crystal, space group, system, method, change in cell volume [%]
manganese telluride, P6₃/mmc, at 6 GPa, DFT-PBEsol, -13.49
Al₂YScO₆, R32, at 3 GPa, DFT-PBEsol, -1.420
Pb₂Si₃C₃Sn₂, R3m, at 12 GPa, DFT (LDA), -10.65
lithium niobite (LiNbO₂), -, at 3 GPa, DFT-r2SCAN, -1.813
MgLiRbF₄, P4/mmm, at 4 GPa, DFT-PBEsol, -8.460
AsAlO3, R3m, at 3 GPa, DFT-PBE, -2.837
MgHgPb₃Te₅, R3m, at 2 GPa, DFT-PBE, -4.339
ZnSnTe₂, R3̄m, at 2 GPa, DFT-PBEsol, -3.352